Si vacancy with 3 added H atoms near the Si₄O₅N₂/Si(001) interface, 1.0 Å into the Si from interface 1 | HISS (remark: one site in one model; not checked against measurements) | passivation reaction energy (negative if exothermic) exchanging atoms with H2 molecules (Fermi level at mid-gap of Si): -2.27 eV
Si-C bond of Si(OH)₃-CH₂F cleaved by water in aqueous solution (a cluster model of an as-made or plasma-treated low-k film), 3 further explicit waters, in pure water, associative path | PBE0-D3(BJ)/SMD//B3LYP-D4 (remark: this method missed its lab check; the change with temperature is unreliable) | log10 of the Eyring rate per bond in s⁻¹ (80 °C, in pure water): -14.6 | log10 of the Eyring rate per bond in s⁻¹ (160 °C, in pure water): -11.3
Zr segregated at the Σ9 (221)[11̄0] symmetric tilt grain boundary in fcc Rh, substituting for Rh 2.4 Å from the boundary plane, one solute atom per 0.87 nm² | DFT-r2SCAN (remark: this method missed its lab check) | segregation energy from a substitutional site in bulk Rh (negative if bound): -0.06 eV
initially bare tetragonal SrTiO3(001), SrO-ended, after adsorbing 9.9 HCl per nm², removal of one surface atom as SrCl2(g), 1.21 nm² cell | HSE06//r²SCAN+rVV10 (remark: not checked against measurements; a rebuilt layer, which a real surface needn't reach; an upper bound) | removal energy (at the easiest site found, with any ligands taken from the surface): 3.00 eV
vapor-phase conversion of TaBr₅ and GeH₃ into TaBr₄ and GeH₃Br by an abstraction mechanism | PW6B95-D3(BJ) on a saddle from the learned potential OrbMol-v2 (remark: not checked against measurements; DFT didn't confirm this saddle; strong spin-orbit coupling is left out) | transition-state electronic energy relative to the separated reactants (doublet path): -66.1 kJ/mol
amorphous SiO₂ surface carrying 4.1 × 10¹⁴ OH/cm², band of the antisymmetric Si-C stretch of CH3 bonded to Si (mixed with the skeletal bend at Si bonded to two C and two O; rock of CH3 bonded to Si; one mode per cell) at the reacting site after the step O-H* + SiMe3(OEt) → O-SiMe2(OEt)* + CH4, 1.5 nm² cell | r²SCAN+rVV10 (remark: not checked against measurements; one small patch, and a learned potential made the glass; the product may have lower forms) | infrared intensity (per cell, field normal to the surface): 2.5 km/mol
SiO₂-covered Si(111), O atom (bonded to 1 H at 0.99 Å and 2 Si at 1.75 to 1.86 Å; bonded to the added H; 0.9 Å into the amorphous SiO2 from the interface) at interstitial H (charge +1; 1.4 Å into the amorphous SiO2 from the interface) in a stack | HSE06 ΔSCF (remark: atoms' shifts narrowly missed their lab check; one small model of the interface) | core-level O 1s binding-energy shift (relative to the mean line inside the amorphous SiO2 without the defect): 2.19 eV
AbC/BcA-stacked ZrSSe over SnS₂ (S, Zr and Se planes from the bottom up), sites lettered from the bottom, anions in capitals, strained to a common lattice | rev-vdW-DF2 (remark: not checked against measurements) | electrostatic potential step (vacuum above minus below): 58.4 mV | interlayer shear mode of rigid layers: 13.6 cm-1 | interlayer breathing mode of rigid layers: 33.5 cm-1
gaseous CoH(chd), name: (1,3-cyclohexadiene)hydridocobalt | binary-encounter-Bethe (BEB) theory on G0W0 levels//ωB97X-D3(BJ) (remark: not checked against measurements) | total electron-impact ionization cross section at 50 eV: 18.2 Å² | total electron-impact ionization cross section at 70 eV: 19.5 Å² | total electron-impact ionization cross section at 100 eV: 19.3 Å² | total electron-impact ionization cross section at 200 eV: 15.9 Å² | total electron-impact ionization cross section at 500 eV: 9.80 Å² | total electron-impact ionization cross section at 1000 eV: 6.08 Å²
a shorted capacitor of polar (Pca21) Hf0.5Zr0.5O2 (001) between Ti-ended TiN(111) electrodes, 8 cation planes thick, ordered alloy, rock-salt TiN strained to fit the film, abrupt single-domain model, polarization counted from cubic fluorite, polarized from bottom to top, with one O vacancy between cation planes 2 and 3 from the bottom, on a site that is fourfold in the bulk, one per 79 Å², neutral cell, planes counted from the interface that the polarization points away from | r²SCAN+rVV10 (remark: not checked against measurements; the film became distorted at an interface) | density of states at the Fermi level in cation plane 7: 0.061 per eV per cation | density of states at the Fermi level in cation plane 8: 0.33 per eV per cation
(0001) face of beta-Si₃N₄ carrying 6.0 NH₂ and 6.0 NH groups per square nanometer, etch step (*N)2(*NH)Ti(NH2) + HCl(g) → (*N)2(*NH)TiCl + NH3(g) (HCl replacing NH2; Ti in place of the reacting Si atom), 1.50 nm² cell | HSE06-D3(BJ)//r²SCAN+rVV10 with a ωB97M-V cluster correction (remark: r2SCAN+rVV10 missed its lab check on barriers; a higher saddle may lie on the way; the saddle covers only a later part of the step) | activation barrier (from the start of the path): 0.13 eV | transition-state energy (relative to the separated reactants): -1.28 eV | overall barrier (largest rise from any state to a later one, desorption included): 0.14 eV
bare Co(0001), B atom (bonded to 3 Cl, and to 3 Co of the surface) of intact adsorbed BCl3, coverage 1.19 per nm² | PBEsol ΔSCF on r²SCAN+rVV10 geometries (remark: its lab check passed, but had no case like this; at best metastable, as a reacted form is lower) | core-level B 1s binding energy (from the Fermi level, calibrated to one measured line): 191.76 eV
amorphous oxide of In and Zn in the atomic ratio 1:1, Zn atom (neighbours O at 1.86, 1.87 and 1.95 Å; nearest metal Zn at 2.56 Å; 2.09 Å from the defect) at an O vacancy (charge +2; the missing O was bonded to 1 In and 2 Zn; nearest metals Zn at 2.1 Å, Zn at 2.1 Å, In at 2.5 Å, In at 3.4 Å and Zn at 3.5 Å) | HSE06 ΔSCF on r²SCAN geometries (remark: not checked against measurements; a learned potential made the glass; without the cell's charged background, about 0.2 eV higher per unit of positive charge) | core-level Zn 2p binding-energy shift (relative to its element's mean in the defect-free film): 1.14 eV
aqueous cleavage of the Si-C bond of Si(OH)2-CH2 in the ring Si(OH)2CH2(SiH2CH2) (a cluster model of SiC or SiCO) by HF, 3 further explicit waters, etchant at 1 mol/L, associative path | ωB97M-V/SMD//B3LYP-D4 (remark: this method missed its lab check) | Gibbs energy barrier at 25 °C (largest rise from the reactants or any minimum reached first): 95.9 kJ/mol | log10 of the Eyring rate per bond in s⁻¹ (25 °C, 1 mol/L of etchant): -4.0 | log10 of the second-order Eyring rate constant per bond in L mol⁻¹ s⁻¹ (25 °C, dilute limit): -4.0
the transition state of the gas-phase protolysis WCl6 + (CH3)3CNH2 → W((CH3)3CNH)Cl5 + HCl, singlet path | ωB97X-D3(BJ) | H-Cl distance (forming bond): 1.78 Å | H-Cl Mayer bond order (forming bond): 0.40
decomposition of CHCCHCC* to CCCHCC* + H* over Al/Co-terminated CoAl(110) in the presence of preadsorbed atomic iodine (3.3 atoms/nm²), 0.91 nm² cell | r²SCAN+rVV10//rev-vdW-DF2 (remark: the same calculation in rev-vdW-DF2 missed its lab check on clean surfaces' barriers; the barrier may be too high, as the path starts above the reactants' lowest state; the slab's lower magnetic state isn't used) | activation barrier from the adsorbed reactant: 1.31 eV | reverse activation barrier from the separately adsorbed products: 1.15 eV | energy of the transition state less that on the clean surface, both relative to the gas: 1.11 eV